DFT results

Ge1 Mn1 Ni1 Ru1 in F-43m, #216
functional: r2SCAN
imaginary part of the dielectric constant due to interband transitions at 0.5 eV: 31
imaginary part of the dielectric constant due to interband transitions at 0.75 eV: 14
imaginary part of the dielectric constant due to interband transitions at 1 eV: 10
imaginary part of the dielectric constant due to interband transitions at 1.25 eV: 13
imaginary part of the dielectric constant due to interband transitions at 1.5 eV: 17
imaginary part of the dielectric constant due to interband transitions at 2 eV: 21

C2H6N4O in P21/c
functional: r2SCAN+rVV10
average partial charge on carbon by Bader partitioning: 1.86 e
average partial charge on hydrogen by Bader partitioning: 0.50 e
average partial charge on oxygen by Bader partitioning: -1.29 e
average partial charge on nitrogen by Bader partitioning: -1.35 e

Ga2 La1 Zn1 in Cmcm, #63
functional: r2SCAN
reflectivity (450 nm): 59 %
reflectivity (550 nm): 63 %
reflectivity (633 nm): 62 %
reflectivity (650 nm): 61 %

Au1 Ba3 Sn3 in C2/m, #12
functional: r2SCAN
electron occupation of the 5p subshell per tin atom: 3.6
centre of gravity of the occupied Sn 5p states with respect to the Fermi energy: -1.63 eV

Ag1 Ga4 Pt3 Sr2 in P-4m2, #115
functional: r2SCAN
computed band gap with SOC: 0.00 eV

C10H9ClCuN2O5 in C2/m, #12
functional: r2SCAN+rVV10
V/N: 10 A^3/atom

Heusler PrAu2In
functional: r2SCAN
CIE 1976 lightness: 85
CIELAB a* (+ red, − green): 0.00
b* (CIELAB color): 23
CIELAB chroma C*: 23

Y4PSe3 in I4/mmm
functional: r2SCAN
electron occupation of the 4d subshell per yttrium atom: 2.1
electron occupation of the 3p subshell per phosphorus atom: 4.0
centre of gravity of the occupied P 3p states with respect to the Fermi energy: -3.56 eV
electron occupation of the 4p subshell per selenium atom: 4.6
centre of gravity of the occupied Se 4p states with respect to the Fermi energy: -5.18 eV

B2 O5 Sr2 in Immm, #71
functional: r2SCAN shifted to the HSE06 gap
direct-transition absorption onset at α = 1 × 10⁴ cm⁻¹: 6.31 eV
computed energy difference ΔE (absorption onset minus band gap): 1.55 eV
direct-transition absorption onset at α = 10 × 10⁴ cm⁻¹: 7.19 eV
absorption coefficient at 589 nm from direct transitions: 0.00 per μm
ideal solar cell efficiency for a 0.5 μm thick absorber with direct absorption only: 0.0 %

O9 Sb3 Y1 in Cmcm, #63
functional: r2SCAN shifted to the HSE06 gap
direct-transition absorption onset at α = 1 × 10⁴ cm⁻¹: 4.40 eV
computed energy difference ΔE (absorption onset minus band gap): 0.86 eV
direct-transition absorption onset at α = 10 × 10⁴ cm⁻¹: 5.13 eV
absorption coefficient at 589 nm from direct transitions: 0.00 per μm
ideal solar cell efficiency for a 0.5 μm thick absorber with direct absorption only: 0.0 %

As3 Ge1 Ni4 Sr2 in P-4m2, #115
functional: r2SCAN
first-neighbor distance r(Ni–As): 2.40 angstrom
first-neighbor distance r(Ni–Ge): 2.40 angstrom
first-neighbor distance r(Sr–As): 3.19 angstrom

Ag4 Mn3 O8 in R32, #155
functional: r2SCAN+U
μ0M: 0.59 T